Simulation summary

one Xe atom on free-standing pristine hexagonal bilayer SiO2 (in its well within the opening) was studied in r²SCAN+rVV10, where its widening of the opening (mean in-plane move of the nearest O atoms away from the guest) equals 0.05 Å and its widening of the opening (mean in-plane move of the nearest Si atoms away from the guest) equals 0.03 Å.